Simulation summary

| compound | case | method | remark | result |
|---|---|---|---|---|
| (2×1)-reconstructed Si(100) carrying one H on every dimer atom | etch step (*Si)2Si(OH)2 + H2O(g) → (*Si)Si(OH)3 + *SiH (H2O breaking the Si-Si back bond; once the site has reacted with 1 H2O), A = 1.18 nm² per surface cell | ωB97M-V//r2SCAN+rVV10 | not checked against measurements | E_ads of the reactant prior to reaction (more negative = stronger binding) -0.46 eV; energy of the product relative to the separated reactants -0.99 eV |
| α-cristobalite SiO2(101) with 4.9 single silanols per nm² | reaction O-ZrCl3* + H → O-ZrCl2* + HCl (ligand's removal by a hydrogen atom; following O-H* + ZrCl4 → O-ZrCl3* + HCl; the grafted Zr is bonded to one O and one OH of the surface), 1.63 nm² cell | r2SCAN+rVV10 | not checked against measurements; no other adsorption site was searched | E(pre-reaction complex) − E(surface) − E(gas-phase reactant) -0.04 eV |